With DFT (r2SCAN), we obtain for an extra La atom in amorphous Si2N2O (charge +3, Fermi level at mid-gap, mean over cells' lowest sites) (remark: not checked against measurements; a learned potential made the glass; the guest binds to a flaw of the glass in some cells) an E_sol (ref. bulk La) of -0.32 eV and an E_sol (ref. free La atom) of -4.25 eV.
Calculations on one NH3 molecule in densified SiO₂ glass (lowest-energy solute site in one amorphous cell, centred 2.89 Å from the nearest atom of the solute-free host, minimum solute–host separation r(H–O) = 2.24 Å) with r²SCAN on r²SCAN+rVV10 geometries (remark: not checked against measurements; the glass is a bond-switching model) yield an insertion energy (from the gas phase, negative when bound) of -0.34 eV.
With DFT (r2SCAN), we obtain for an excess Sb atom dissolved in porous OSG (SiCOH) at two methyl groups per three Si (charge state +1, EF at midgap, averaged over the lowest-energy site of each cell) (remark: not checked against measurements; the glass is a bond-switching model) an E_sol (ref. bulk Sb) of 2.91 eV and an E_sol (ref. free Sb atom) of 0.37 eV.
With r²SCAN+rVV10, we obtain for one HF molecule in hydrogenated amorphous silicon nitride (SiN:H) with 20% H (modelled as Si44N62H26) (at one cell's lowest site, centred 2.1 Å from the nearest atom of the undisturbed glass, closest contact H to N 1.70 Å) (remark: not checked against measurements; the glass is a bond-switching model; for the intact gas, which may also react with the glass) an insertion energy (from the gas phase, negative when bound) of -0.70 eV and a zero-point correction to the dissolution energy of 0.07 eV.
Calculations on interstitial H in hexagonal Ru (ruthenium) in P6₃/mmc, #194 (lowest-energy site, H coordinated by 6 Ru, relative to gas-phase H₂) with r²SCAN+rVV10 on rescaled r²SCAN geometries yield a heat of solution without zero-point correction of 0.27 eV and an E_sol incl. r2SCAN ZPE of 0.31 eV.
With r²SCAN+rVV10, we obtain for one CO2 molecule in hydrogenated amorphous silicon carbide (a-SiC:H, 42 at.% H, Si₄₀C₄₄H₆₀ cell) (lowest-energy solute site in one amorphous cell, centred 2.25 Å from the nearest atom of the solute-free host, minimum solute–host separation r(O–H) = 2.35 Å) (remark: not checked against measurements; the glass is a bond-switching model; for the intact gas, which may also react with the glass) an insertion energy (from the gas phase, negative when bound) of -0.23 eV and a zero-point correction to the dissolution energy of 0.03 eV.
With optB86b-vdW on r²SCAN geometries, we obtain for W incorporated on the Ti sublattice in tetragonal TiAl₃ (titanium trialuminide) in I4/mmm, #139 (remark: not checked against measurements) a dissolution energy of W with elemental bulk W and Ti as reference states of 0.73 eV.
Calculations on Au on Al's site in CuAl2 in I4/mcm (rich limits set by the pure elements or spontaneous vacancies, ignoring other compounds) with PBEsol on r²SCAN geometries (remark: not checked against measurements) yield a solution energy of Au under Cu-rich conditions, relative to bulk Au of -0.21 eV and a solution energy of Au under Al-rich conditions, relative to bulk Au of 0.05 eV.
With DD-PBE0 on r²SCAN geometries, we obtain for an extra Zn atom in amorphous SiOₓ with x = 1.75 (charge 0, mean over cells' lowest sites) (remark: not checked against measurements; the glass is a bond-switching model) an E_sol (ref. free Zn atom) of 0.08 eV.
Calculations on interstitial F in Al3Sc in Pm-3m (most stable site, F taken from HF with release of H2) with RPBE on rescaled r²SCAN geometries (remark: not checked against measurements) yield a heat of solution without zero-point correction of 1.08 eV and an E_sol incl. r2SCAN ZPE of 1.03 eV.
With DFT (r2SCAN), we obtain for Mo_i in amorphous AlN (q = 0, average of the lowest-energy sites of the cells) (remark: not checked against measurements; a learned potential made the glass) an E_sol (ref. bulk Mo) of 3.50 eV and an E_sol (ref. free Mo atom) of -2.12 eV.
Calculations on one He atom in a-C:H network whose H atomic fraction is 36% (represented by C₉₆H₅₄) (lowest-energy solute site in one amorphous cell, centred 2.92 Å from the nearest atom of the solute-free host, minimum solute–host separation r(He–H) = 2.92 Å) with PBE0-D3(BJ) on r²SCAN+rVV10 geometries (remark: not checked against measurements; the glass is a bond-switching model) yield an insertion energy (from the gas phase, negative when bound) of -0.05 eV.
Calculations on a single Rb atom inserted into an amorphous SiN:H network with 20 at.% H (charge state +1, EF at midgap, averaged over the lowest-energy site of each cell) with DD-PBE0 on r²SCAN geometries (remark: not checked against measurements; the glass is a bond-switching model; the guest binds to a flaw of the glass in some cells) yield an E_sol (ref. free Rb atom) of -1.63 eV.
Calculations on one CO2 molecule in a-SiCN:H with 21 at.% H (modeled as Si₄₆N₃₂C₂₆H₂₈) (lowest-energy solute site in one amorphous cell, centred 2.44 Å from the nearest atom of the solute-free host, minimum solute–host separation r(C–H) = 2.52 Å) with r²SCAN on r²SCAN+rVV10 geometries (remark: not checked against measurements; the glass is a bond-switching model; for the intact gas, which may also react with the glass) yield an insertion energy (from the gas phase, negative when bound) of -0.10 eV.
With optB86b-vdW on r²SCAN geometries, we obtain for Al incorporated on the Ti sublattice in cubic RuTi in Pm3̄m, #221 (remark: not checked against measurements) a dissolution energy of Al with elemental bulk Al and Ti as reference states of -0.38 eV.
Calculations on one NO molecule in silicon oxycarbide (amorphous, 9 at% C, 0 at% H, model formula Si₄₂C₁₀O₆₄) (lowest-energy solute site in one amorphous cell, centred 3.09 Å from the nearest atom of the solute-free host, minimum solute–host separation r(N–O) = 2.90 Å) with PBE0-D3(BJ) on r²SCAN+rVV10 geometries (remark: not checked against measurements; the glass is a bond-switching model; the search can miss sites where the gas takes an electron or reacts) yield an insertion energy (from the gas phase, negative when bound) of -0.33 eV.
Calculations on Sn on Si's site in Ti5Si3 in P63/mcm with PBEsol on r²SCAN geometries (remark: not checked against measurements) yield a dissolution energy of Sn with elemental bulk Sn and Si as reference states of 1.52 eV.
Calculations on interstitial Cu in hexagonal NbB₂ (niobium diboride) in P6/mmm, #191 with PBEsol on r²SCAN geometries (remark: not checked against measurements; it pushes an atom of B off its site) yield a dissolution energy of Cu, referenced to bulk Cu of 6.21 eV.
With DFT (r2SCAN), we obtain for F bound to the Ta vacancy in cubic TaC (tantalum carbide) in Fm3̄m, #225 (F next to 5 Ta and 7 C, host C displaced off the lattice sites, including the vacancy's formation, F taken from F2 gas, removed Ta referred to the pure element) (remark: not checked against measurements) a heat of solution without zero-point correction of 3.09 eV and a solution energy E_sol including zero-point energy of 3.10 eV.
Calculations on interstitial Al in hexagonal TaN (tantalum nitride) in P6̄m2, #187 with PBEsol on r²SCAN geometries (remark: not checked against measurements) yield a dissolution energy of Al, referenced to bulk Al of 9.45 eV.
With PBEsol on rescaled r²SCAN geometries, we obtain for H bound to the Si vacancy in orthorhombic RhSi (rhodium silicide) in Pnma, #62 (H coordinated by 3 Rh, vacancy formation energy included, H referenced to H₂ gas and removed Si to elemental Si) (remark: not checked against measurements) a heat of solution without zero-point correction of 2.62 eV and an E_sol incl. r2SCAN ZPE of 2.65 eV.
Calculations on C trapped at a vacancy of Si in RuSi in Pm-3m (C next to 1 Si and 4 Ru, including the vacancy's formation, C taken from CH4 with release of H2, removed Si referred to the pure element) with DFT (r2SCAN) (remark: not checked against measurements) yield a heat of solution without zero-point correction of 4.26 eV and a solution energy E_sol including zero-point energy of 3.70 eV.
Calculations on one excess Zn atom in amorphous Si-rich silicon nitride (SiN) hydrogenated to 13 at.% H (q = 0, average of the lowest-energy sites of the cells) with DD-PBE0 on r²SCAN geometries (remark: not checked against measurements; the glass is a bond-switching model) yield an E_sol (ref. free Zn atom) of -0.12 eV.
With HSE06 on r²SCAN geometries, we obtain for an extra La atom in amorphous SiO2 with one OH group to six Si (charge +3, Fermi level at mid-gap, mean over cells' lowest sites) (remark: not checked against measurements; the glass is a bond-switching model) an E_sol (ref. free La atom) of -5.67 eV.